compound	system	functional	remark	isotropic hyperfine coupling constant a_iso of ⁹⁵Mo [MHz]	molybdenum-95 axial hyperfine coupling b (A∥ = a + 2b) [MHz]
bixbyite indium(III) oxide	Al–Mo complex (Al_In–Mo_In), charge +2, spin 1/2, on the In site with 6 O at a mean 2.18 Å and the In site with 6 O at a mean 2.19 Å, about C1 symmetry, nucleus: Mo with 6 O at 1.81 to 2.24 Å, part of the defect and with the most spin	r2SCAN on HSE06 geometries	transition-metal guests' couplings missed their lab check; the orbital term is left out, and may be large	87.0	32.0
corundum (aluminum oxide)	substitutional Mo impurity at the Al site (Mo_Al), charge +1, spin 1, about C1 symmetry, nucleus: Mo with 6 O at 1.94 to 2.05 Å, part of the defect and with the most spin	r2SCAN on HSE06 geometries	transition-metal guests' couplings missed their lab check; the orbital term is left out, and may be large	84.6	-12.3